compound & system & functional & remark & result \\
\hline
gallium zinc oxide (amorphous, 1 Ga per 5 Zn) & Zn atom (neighbours O at 1.83, 1.88 and 1.90 Å; nearest metal Zn at 2.90 Å; 2.32 Å from the defect) at an O vacancy (charge +2; the missing O was bonded to 4 Zn; nearest metals Zn at 1.9 Å, Zn at 2.0 Å, Zn at 2.3 Å, Zn at 2.4 Å and Ga at 2.9 Å) & HSE06 on r2SCAN geometries & such values missed their lab check; a learned potential made the glass & ⁶⁷Zn quadrupolar coupling constant C_Q 60.7 MHz; quadrupolar asymmetry 0.35 \\
amorphous In-Ga-Zn-O (In:Ga:Zn = 1:3:6) & Zn atom (bonded to 4 O; 3.47 Å from the defect) at an O vacancy holding one H (charge +1; as H on metal; the missing O was bonded to 1 Ga and 3 Zn; nearest metals Zn at 1.7 Å, Zn at 2.1 Å, Ga at 2.7 Å, Zn at 2.7 Å and Ga at 3.5 Å) & HSE06 on r2SCAN geometries & such values missed their lab check; a learned potential made the glass & ⁶⁷Zn quadrupolar coupling constant C_Q 18.8 MHz \\